With rev-vdW-DF2, we obtain for LiCNS (space group R3m) (remark: without LO-TO splitting) a highest optical phonon frequency at Γ of 2135 cm-1.

With PET-OMat-S (machine-learned potential), we obtain for InAlB₂Sb₄ (space group Pmm2) (remark: without LO-TO splitting) a highest optical phonon frequency at Γ of 486 cm-1.

Calculations on Cu₂CdSiS₂Te₂ (space group Fmm2) with PET-OMat-S (machine-learned potential) yield an enthalpy of formation of -0.3 eV atom⁻¹.

With RPA@r²SCAN, we obtain for rubidium silver carbide (RbAgC₂) (space group P4/mmm) an enthalpy of formation of 0.3 eV atom⁻¹.

With PET-OMat-S (machine-learned potential), we obtain for Ag2In2Se3S (space group Pm) (+1% uniaxial strain along [010]) a ΔE vs. the undeformed cell of 0.319 meV/atom and a tension-positive uniaxial stress of 0.362 GPa.

Calculations on Sc3PtGa2Al3 (space group P-62m) with SCAN yield a density of states within about 0.2 eV of the Fermi energy of 0.251 states/eV per atom.

With PET-OMAD-S (machine-learned potential), we obtain for Ge₂Si₃C₃ (space group P3m1) (under +4.5% shear between [112̄0] and [11̄00]) a wavenumber of the lowest-lying optical phonon at the Brillouin zone centre (negative if imaginary) of 95.09 cm-1.

With PET-OMAD-S (machine-learned potential), we obtain for B₃As₂Sb (space group I4̄m2) (under +4.5% shear between [001] and [110]) a ΔE vs. the undeformed cell of 10.28 meV/atom and a shear stress component of 4.929 GPa.